Simulation summary

| compound | space group | system | theory | surface energy γ [J/m2] |
|---|---|---|---|---|
| CrB₂ | P6₃/mmc | (10-13) slab, without spin polarization | r2SCAN meta-GGA | 3.33 |